DFT results

* La₂AuZnSi₂ (P-6m2): DFT-r2SCAN lowest optical phonon frequency at Γ (imaginary shown as negative) 51.73 1/cm
* SnSi₄C (Imm2): PET-OMat-S (machine-learned potential) lowest optical phonon frequency at Γ (imaginary shown as negative) 95.35 1/cm